{"formula": "a shorted capacitor of wurtzite Al0.67Sc0.33N (0001) on Mo(110) and under Ti-ended TiN(111)", "case": "8 cation planes thick, ordered alloy with zigzag chains of the rarer cation, bcc Mo and rock-salt TiN strained to fit the film, abrupt single-domain model, polarized toward the top interface, planes counted from the interface that the polarization points away from", "xc": "r2SCAN+rVV10", "remark": "not checked against measurements; the top electrode is strained by up to 5.6%", "mean cation Bader charge in cation plane 7 [e]": 2.22, "mean cation Bader charge in cation plane 8 [e]": 1.74}
{"formula": "tetragonal BaTiO₃(001) thin film (space group P4mm) with platinum (001) top and bottom electrodes shorted together", "case": "17 cation planes (TiO₂ termination), fcc Pt in-plane strained to match the film, abrupt single-domain, top-side terminal cations entirely replaced by Hf, P away from the bottom interface, planes counted from that bottom interface", "xc": "r2SCAN+rVV10", "remark": "not checked against measurements", "mean cation Bader charge in cation plane 7 [e]": 2.28, "mean cation Bader charge in cation plane 8 [e]": 1.56, "mean cation Bader charge in cation plane 9 [e]": 2.29, "mean cation Bader charge in cation plane 10 [e]": 1.56, "mean cation Bader charge in cation plane 11 [e]": 2.29, "mean cation Bader charge in cation plane 12 [e]": 1.56}
{"formula": "a shorted capacitor of polar (Pca21) Hf0.5Zr0.5O2 (001) between Ti-ended TiN(111) electrodes", "case": "8 cation planes thick, ordered alloy, rock-salt TiN strained to fit the film, abrupt single-domain model, polarization counted from cubic fluorite, with 1/2 O added and 1/2 H added for each outermost cation at its top interface, polarized toward the top interface, planes counted from the interface that the polarization points away from", "xc": "r2SCAN+rVV10", "remark": "not checked against measurements", "mean cation Bader charge in cation plane 7 [e]": 2.63, "mean cation Bader charge in cation plane 8 [e]": 2.25}
{"formula": "short-circuited Pt(111)/wurtzite AlN(0001)/Pt(111) capacitor", "case": "8 cation planes thick, fcc Pt strained to fit the film, abrupt single-domain model, with 1/3 N added for each outermost cation at its top interface, polarized toward the top interface, planes counted from the interface that the polarization points away from", "xc": "r2SCAN+rVV10", "remark": "not checked against measurements; an electrode reconstructed", "mean cation Bader charge in cation plane 7 [e]": 2.40, "mean cation Bader charge in cation plane 8 [e]": 2.36}